Computed values

Task: estimate the DFT (PBEsol) result for LaBiScAlO6 (I-4) (remark: doubtful: the cell and its end members may not have kept one structure).
Answer: La2ScAlO6–Bi2ScAlO6 mixing energy (I4/m endmembers as reference) -1.736 meV atom⁻¹